First-principles data

Ge:Bi (Fd-3m, 3.12 at.% substitutional, N_Bi = 1.4×10²¹ cm⁻³), neutral dopants in a periodic supercell, undoped r2SCAN lattice parameters, without SOC, CBM taken at L by HSE06 on r2SCAN geometries (remark: not checked against measurements; the band edge that is followed isn't the host's outermost in this method) → calculated band gap of the pristine host 0.733 eV
heavily fluorine-doped ZnO (P63mc, 6.25% of the oxygen replaced, 2.6×10²¹ dopant atoms/cm³), neutral dopants arranged periodically, fixed undoped r2SCAN cell, without spin-orbit interaction by LAK on r2SCAN geometries (remark: not checked against measurements) → calculated band gap of the pristine host 1.464 eV
P63mc 4H-SiC with 1.56% substitution of C by Sb (7.6×10²⁰ cm⁻³), r2SCAN cell dimensions of the dopant-free crystal, periodic neutral dopants, h site 4-fold coordinated by Si, local point group 3m, spin-orbit effects excluded by HSE06 on r2SCAN geometries (remark: not checked against measurements) → calculated band gap of the pristine host 3.136 eV
As-substituted 3C-SiC (F-43m, 0.926% of the C sublattice, dopant concentration 4.5×10²⁰ cm⁻³), neutral dopants arranged periodically, fixed undoped r2SCAN cell, without spin-orbit interaction by r²SCAN (remark: not checked against measurements) → calculated band gap of the pristine host 1.720 eV